{"formula": "Y2CdSe4", "sg": "I41/amd, No. 141", "case": "substitutional As impurity at the Se site, 1-in-16 replacement", "xc": "mBJ", "total magnetic moment per cell [μB]": 1, "maximum atom-resolved spin moment [μB]": 0.366}
{"formula": "ordered Hf0.25Zr0.75N", "sg": "P-6m2, No. 187", "case": "substitutional O impurity at the N site (next to 3 Hf and 3 Zr), 1-in-16 replacement", "xc": "GGA-PBE", "DOS within ~0.4 eV of EF [states/eV per atom]": 0.280}